First-principles data

## O at the coincidence interface of Mo(110) with N-terminated wurtzite AlN(000-1), most stable site, one solute atom per 0.84 nm², matched at 6:5 surface cells, rotated by 19.5°, AlN strained by 1.4% and -0.6%
r2SCAN results
remark: an idealized interface, with no sites tried inside the AlN; a lower, rearranged form isn't counted
solute-to-nearest-Mo distance for the O solute: 2.03 Å
solute-to-nearest-N distance for the O solute: 2.59 Å
atoms-in-molecules (AIM) charge of the O solute atom: -1.23 e
volume of the Voronoi polyhedron around the O solute: 10.2 Å^3